Simulation summary

| Compound | Symmetry | System | Functional | Remark | Formation energy from the elements [eV/atom] |
|---|---|---|---|---|---|
| hexagonal Ca3Ag3PBi2 | P-6 | - | PBE+rVV10L | doubtful: it includes the strain energy of another functional's geometry | -0.62 |
| Rb4STe | R-3m | - | PET-MAD-S 1.6 (machine-learned potential) | - | -1.21 |
| rhombohedral ScYO3 | R32 | - | r2SCAN | - | -3.81 |
| rhombohedral Zr3Si4C3Ge4 | R3m | - | PBEsol | doubtful: it includes the strain energy of another functional's geometry | 0.17 |
| monoclinic InCu7O4 | C2/m | - | SevenNet-l3i5 (machine-learned potential) | doubtful: it relaxed to a cell whose proportions differ from the given one's by over 8% | -0.46 |
| rhombohedral TiSi3O8 | R3m | - | MACE-MPA-0+D3(BJ) (machine-learned potential) | - | -2.94 |
| rhombohedral Zr3Ge3N8 | R3 | - | MACE-MPA-0 (machine-learned potential) | - | -0.59 |
| orthorhombic PtPdCl8 | Imm2 | - | PBE | - | -0.32 |
| tetragonal ScGaAl2As4 | P4/mmm | - | r2SCAN | - | -0.49 |
| tetragonal KLaSn2O6 | P4/mmm | - | SevenNet-0 (machine-learned potential) | - | -2.14 |
| trigonal Ga2PCl | P3m1 | - | rev-vdW-DF2 | - | -0.32 |
| monoclinic VWN | Cm | - | r2SCAN | - | -0.61 |
| As2S3 | - | freestanding sheet | vdW-DF2 | doubtful: it includes the strain energy of another functional's geometry | 0.02 |
| monoclinic In3BP2As2 | Cm | - | revPBE | doubtful: it includes the strain energy of another functional's geometry | -0.03 |
| rhombohedral In2TeSe | R3m | - | r2SCAN | doubtful: it includes the strain energy of another functional's geometry | -0.55 |
| tetragonal Ga5PSb4 | P4/mmm | - | r2SCAN | - | 0.29 |